Computed values

Formula  Case  Method  Remark  Result
O vacancy with 2 H atoms added near the interface between amorphous Al₂O₃ and monolayer WSe₂  distance from interface 1 into the amorphous Al₂O₃: 1.7 Å  HSE06+D3(BJ)  one site in one model; not checked against measurements  Eb relative to 2 free H atoms (positive if bound), at fixed charge q = 0 5.01 eV; binding energy (positive if bound) relative to 2 free H atoms (Fermi level at mid-gap of monolayer WSe2) 5.01 eV; binding energy (positive if bound) relative to 2 free H atoms (Fermi level at the CBM of monolayer WSe2) 5.01 eV
Si vacancy with added 2 H near the interface of pseudomorphic Si0.75Ge0.25 on Si(001)  in the Si₀.₇₅Ge₀.₂₅, 3.4 Å away from interface 1  HISS  one site in one model; a nearby site is lower; a lower state of another sort isn't counted; not checked against measurements  Eb relative to 2 free H atoms (positive if bound), at fixed charge q = 0 6.41 eV; Eb relative to 2 free H atoms (positive if bound), at fixed charge q = -1 6.31 eV; energy released on binding 2 free H atoms, EF at mid-gap of Si₀.₇₅Ge₀.₂₅ 6.41 eV
a regular Ge-Ge bond with added 2 H near the interface of nitrided GeO2 on Ge(001)  1.1 Å into the Ge from interface 2  r2SCAN  one site in one model; not checked against measurements  Eb relative to 2 free H atoms (positive if bound), at fixed charge q = 0 4.14 eV; binding energy relative to 2 free H atoms (positive if bound), Fermi level at the VBM of Ge 4.14 eV; binding energy of 2 H atoms with respect to free atoms, positive for bound, Fermi level at the middle of the Ge band gap 4.14 eV; energy gained on binding 2 isolated hydrogen atoms, Fermi level at the CBM of Ge 4.14 eV
S vacancy with 2 H atoms added near the interface between amorphous HfO₂ and monolayer MoS₂  1.5 Å inside the MoS₂ monolayer, measured from interface 1  HSE06+D3(BJ)  one site in one model; not checked against measurements  Eb relative to 2 free H atoms (positive if bound), at fixed charge q = -2 4.78 eV
normal Si–Si bond plus 2 extra H atoms near the interface of SiO₂ with Si₀.₅Ge₀.₅(001) pseudomorphically strained to Si  in the Si₀.₅Ge₀.₅, 1.6 Å away from interface 1  HSE06  one site in one model; the passivant doesn't stay bonded at the defect; the defect moves or rebonds away from this site; its rebonding leaves an atom further out short of a bond; its depth differs with its charge; not checked against measurements  Eb relative to 2 free H atoms (positive if bound), at fixed charge q = +1 3.93 eV
V_O–2H complex near the o-Hf₀.₅Zr₀.₅O₂(100)/a-SiO₂ interface  in orthorhombic Hf₀.₅Zr₀.₅O₂, 1.8 Å from interface 1  HSE06  one site in one model; the defect moves or rebonds away from this site; the passivant doesn't stay bonded at the defect; not checked against measurements  binding energy (positive if bound) relative to 2 free H atoms (Fermi level at the VBM of orthorhombic Hf0.5Zr0.5O2) 10.27 eV; binding energy (positive if bound) relative to 2 free H atoms (Fermi level at mid-gap of orthorhombic Hf0.5Zr0.5O2) 4.70 eV
V_O–2H complex near the o-HfO₂(100)/a-SiO₂ interface  in orthorhombic HfO₂, 0.3 Å from interface 1  HISS  one site in one model; not checked against measurements  Eb relative to 2 free H atoms (positive if bound), at fixed charge q = 0 5.11 eV; binding energy (positive if bound) relative to 2 free H atoms (Fermi level at the CBM of orthorhombic HfO2) 2.90 eV
O vacancy with 2 added H atoms near the amorphous HfO₂/amorphous Al₂O₃ interface  distance from interface 1 into the amorphous Al₂O₃: 0.1 Å  HISS  one site in one model; a nearby site is lower; a lower state of another sort isn't counted; not checked against measurements  Eb relative to 2 free H atoms (positive if bound), at fixed charge q = +1 4.41 eV
V_O–2H complex near the a-SiO₂/β-Ga₂O₃(-201) interface  depth 1.0 Å in β-Ga₂O₃ (from interface 1)  r2SCAN  one site in one model; not checked against measurements  Eb relative to 2 free H atoms (positive if bound), at fixed charge q = +1 5.91 eV; Eb relative to 2 free H atoms (positive if bound), at fixed charge q = 0 4.80 eV; binding energy (positive if bound) relative to 2 free H atoms (Fermi level at the CBM of β-Ga2O3) 4.80 eV
N vacancy with added 2 H near the interface of pseudomorphic Al0.25Ga0.75N on GaN(0001)  in the GaN, 1.6 Å away from interface 1 with Al₀.₂₅Ga₀.₇₅N, gallium face (0001)  r2SCAN  one site in one model; its depth differs with its charge; not checked against measurements  Eb relative to 2 free H atoms (positive if bound), at fixed charge q = +2 3.75 eV
O vacancy with 2 added H atoms near the amorphous ZrO₂/amorphous SiO₂ interface  distance from interface 1 into the amorphous ZrO₂: 1.2 Å  r2SCAN  one site in one model; the defect moves or rebonds away from this site; a lower structure may be missing; the passivant doesn't stay bonded at the defect; a nearby site is lower; a lower state of another sort isn't counted; not checked against measurements  −ΔE for the capture of 2 free H atoms, EF at the VBM of a-ZrO₂ 8.32 eV; binding energy against dissociation into 2 free H atoms (positive = bound), at EF = EV + Eg/2 of amorphous ZrO₂ 4.32 eV
O vacancy with 2 added H atoms near the amorphous SiO₂/amorphous InGaZnO₄ interface  distance from interface 1 into the amorphous SiO₂: 5.6 Å  r2SCAN  one site in one model; includes a wider rearrangement of the stack; an unsure charge correction; the passivant doesn't stay bonded at the defect; not checked against measurements  −ΔE for the capture of 2 free H atoms, EF at the VBM of a-InGaZnO₄ 7.66 eV; binding energy against dissociation into 2 free H atoms (positive = bound), at EF = EV + Eg/2 of amorphous InGaZnO₄ 6.15 eV; E_bind(2 H) referenced to free atoms, positive for binding, at EF = EC of a-InGaZnO₄ 4.64 eV